We ran HSE06 on Ba16HfZr3Ti12O48 [I4mm] and found that its formation energy from the elements is -3.3 eV atom⁻¹. When monoclinic BeN4Si2Zn [Pc] is calculated with G0W0@r2SCAN, the one-shot GW band gap is 6.60 eV. We ran r²SCAN on tetragonal Nb8Os [I4/mmm] and found that its formation energy from the elements is -0.1 eV atom⁻¹. When monoclinic As3In5S3 [Cm] is calculated with G0W0 with the Wannier-Mott model (from r2SCAN) (remark: with the binding by the Wannier-Mott model), the calculated optical gap E_opt from G_0W_0 plus the Bethe-Salpeter equation is 1.55 eV and the lowest zero-momentum exciton energy EX (G0W0/BSE) is 1.55 eV.